Computed values

## La3Sb5O12 (I-43m)
HSE06 results
net magnetic moment μ: 0.00 Bohr magnetons per atom

## UPdSb2 (P4/nmm)
r2SCAN+rVV10 results
elongation of the Wulff polyhedron: 1
flatness of the minimum-surface-energy crystal shape: 1.07
surface energy weighted by Wulff facet area fractions: 1.14 J m-2
E_f of a 5 nm nanoparticle: -0.418 eV atom⁻¹
degree of sphericity of the equilibrium crystal habit: 0.96
contribution of {001} to the surface area of the equilibrium crystal shape (ECS): 8.3 %

## Cu4TiTe4 (P-43m), neutral v_Cu center, Cu-rich
r2SCAN results
formation energy: -0.22 eV

## Zn2InSbO6 (R3)
the study of doping limits (r2SCAN, against HSE06's band edges) results
n-type doping limit below the CBM: -0.31 eV
p-type doping limit relative to the valence band maximum: 1.99 eV
doping limit (lesser of n-type and p-type): -0.31 eV